Simulation summary

formula, space group, system, method, remark, CBM effective mass [mₑ]
ScAlN₂, No. 123, under biaxial strain of -1.5% in the (100) plane, r²SCAN, -, 0.28
Cu₂GaAlS₄, No. 82, -, PBE, -, 0.17
BaSrF2Cl2, Imma, -0.5% uniaxial strain along [010], r²SCAN+D4, -, 0.57
MnZnS₂, No. 8, -, PBEsol, doubtful, 1.21
CdZnTe₂, No. 160, under biaxial strain of -3.6% in the (0001) plane, PBE, -, 0.07
Al₂AsSb, No. 115, -, RPBE+D3, -, 0.14
Y2STe2, P-6m2, -, r²SCAN, -, 0.81
aluminium oxide, No. 148, [0001] axis strained uniaxially by -1%, PBEsol, -, 0.39
Bi₂Te₂ClI, No. 156, -, optB88-vdW, -, 0.23
MgScGaO₄, No. 160, under biaxial strain of +3% in the (0001) plane, mBJ, -, 0.56
rhombohedral potassium niobium oxide, No. 160, [112̄0] axis strained uniaxially by +0.5%, PBE, -, 0.71
chalcopyrite AIS, -, "biaxially strained by +3% in the (110) plane, cell otherwise fixed", PBEsol, doubtful: the gap is so narrow that the bands may be inverted, 0.05